Task: estimate the Meep, on r2SCAN with the gap of HSE06 result for LaBa3Sb3 (R3c, rhombohedral).
Answer: WGP ER (λ = 365 nm) 21.3 dB and wire grid polarizer transmission (365 nm) 68 %